DFT results

Within DD-RSH-CAM, a gallium atom occupying an indium lattice site (Ga_In) in ordered In0.25Al0.75P (space group No. 215) (alloy with ordered site occupancies) is found to have a shortest Ga–P separation, defect charge 0 of 2.39 Å and a displacement of Ga from the lattice site in charge state 0 of 0.00 Å.